TiPtPd$_2$Si$_4$ (#6), neutral antisite Pd on the Ti sublattice (Pd$_\text{Ti}$), 32-atom simulation cell by MS2 → density of states within about 0.4 eV of the Fermi level 0.360 states/eV per atom